We ran r²SCAN on B in an interstitial position in Ti5Si3 (pentatitanium trisilicide) in P63/mcm (most stable site, B next to 6 Ti) and found that its shortest B-Ti distance is 2.24 Å and its distance of B from the nearest ideal Ti site is 2.26 Å.
When the reaction Hf(MeCp)2(NH3)* → Hf(MeCp)2(NH2)* + H* on Hf/N-terminated HfN(100) is calculated with RPBE//rev-vdW-DF2, the activation barrier from the adsorbed reactant is 0.43 eV.
When the reaction Co(Me-amd)2* → Co(Me-amd)* + Me-amd* on Co/Si-terminated CoSi2(110) (Me-amd: N,N'-dimethylacetamidinate) is calculated with rev-vdW-DF2 (remark: DFT didn't follow the whole path), the Co-N distance in the transition state (breaking bond) is 1.96 Å, the magnitude of the transition state's imaginary frequency (rigid slab) is 85 cm-1, the net Bader charge on the adsorbate in the transition state is -1.80 e and the zero-point correction to the forward barrier is -0.01 eV.
We ran r2SCAN on HSE06 geometries on a complex of a N dopant on an O site and a Ti dopant on a Mg site in MgO (magnesia) in Fm-3m (charge 0, spin 1/2, about C4v symmetry, nucleus: Ti with 1 N at 1.89 Å and 5 O at 2.13 to 2.20 Å, part of the defect and with the most spin) (remark: transition-metal guests' couplings missed their lab check; the orbital term is left out, and may be large; in a test radical the isotropic part was over 25% off the all-electron value) and found that its axial ⁴⁷Ti hyperfine coupling b (A∥ = a + 2b) is 15.6 MHz.
When a complex of a B dopant on a Si site and an O antisite on the N site in Si2N2O (disilicon dinitride oxide) in Cmc21 (charge 0, C1 symmetry, local vibrational mode: the 2nd highest of 2, in a phonon gap) is calculated with r²SCAN (remark: its lab check passed, but had no case like this; may lie within the host's longitudinal optical band), the isotope shift of the harmonic wavenumber (¹⁰B in place of ¹¹B at the defect's B) is 3.8 cm-1.
When a complex of a Cl dopant on an O site and a F dopant on an O site in alpha-aluminum oxide in R-3c (charge +1, spin 1/2, about C1 symmetry, nucleus: Cl with 4 Al at 2.17 to 2.30 Å, part of the defect, 3.86 Å from the atom with the most spin) is calculated with HSE06 (remark: this charge is never the stable one; the isotropic part lacks core polarization; in a test radical the isotropic part was over 25% off the all-electron value), the principal ³⁵Cl hyperfine value (smallest in size) is 37.0 MHz, the principal ³⁵Cl hyperfine value (middle in size) is 37.2 MHz and the principal ³⁵Cl hyperfine value (largest in size) is 41.0 MHz.
We ran r²SCAN on a Co dopant on an Y site in C-type yttria (on the Y site with 6 O neighbours at a mean 2.28 Å, net spin 6 μB at charge +2 and 5 μB at charge +1, in a metastable form at charge +1) (remark: the same atoms are lower as another defect; the spin is unsure; one charge would lose its carrier to a band; the host also self-traps holes; from an extrapolated curve; such barriers missed their lab check, and real ones can be far lower) and found that its classical capture barrier from the configuration-coordinate curves (hole capture at charge +1) is 0.20 eV and its Marcus capture barrier (hole capture at charge +1) is 0.22 eV.
We ran r2SCAN+rVV10 on a shorted parallel-plate capacitor made of (0001)-oriented WZ Al0.67Sc0.33N and (111)-oriented, titanium-terminated TiN electrodes (8 cation planes thick, ordered alloy with zigzag chains of the rarer cation, rock-salt TiN strained to fit the film, abrupt single-domain model, polarized from bottom to top, with one N vacancy in the layer of cation plane 6 from the bottom, one per 55 Å², neutral cell) (remark: not checked against measurements; the electrode is strained by up to 5.6%) and found that its vacancy formation energy (relative to N2 at 0 K, uncorrected) is 4.70 eV, its number of electrons that the defect gives the bottom electrode's own atoms (Bader) is 0.16 and its number of electrons that the defect gives the top electrode's own atoms (Bader) is -0.01.
We ran r2SCAN+rVV10 on a Cl atom (bonded to Al) of intact adsorbed AlCl3 on AlN(0001), with three F for every four top Al atoms (coverage 1.00 per nm²) (remark: the slab has an unscreened polarization field; partly dissociated, with a bond stretched by over 18%; at best metastable, as a reacted form is lower; a bond of the surface opens) and found that its bond length Cl-Al is 2.05 Å and its height above the adsorbate-free surface's top heavy atom is 3.0 Å.
We ran r2SCAN+rVV10 with HSE06 band edges on a Mg dopant on a Sb site in stibnite antimony sulfide in Pnma (on the 4c site with 6 S neighbours at a mean 2.84 Å, with the pure elements as reservoirs) (remark: not checked against measurements) and found that its formation energy with Fermi level in mid gap is -2.10 eV and its most stable charge with Fermi level in mid gap is -1 e.
We ran r²SCAN on an O atom (bonded to 4 Ga; 2.78 Å from the defect) at an O vacancy holding one H (charge -1; as H on metal; the missing O was bonded to 3 Ga; nearest metals Ga at 1.4 Å, Ga at 1.5 Å, Ga at 2.6 Å, Ga at 2.8 Å and Ga at 3.4 Å) in amorphous form of Ga2O3 (remark: such values missed their lab check; a learned potential made the glass; the structure isn't a minimum in HSE06; metals trap two of the electrons) and found that its quadrupole coupling C_Q of ¹⁷O is -2.03 MHz and its field-gradient asymmetry η is 0.67.
When the band of the skeletal bend at CH bonded to two C and Hf (mixed with the bend of CH bonded to two C and Hf; skeletal bend at Hf bonded to 10 C, Cl and O; the higher in wavenumber of 2 such; 4 modes per cell) at the reacting site after the step O-H* + HfCp2Cl2 → O-Hf(C5H5)2Cl* + HCl on low-cristobalite SiO2(101) (single-silanol coverage: 4.9 nm⁻²) (1.6 nm² cell) is calculated with PBEsol (remark: not checked against measurements; the product may have lower forms; rough, from few k-points), the infrared intensity (per cell, summed over both in-plane directions) is 16 km/mol.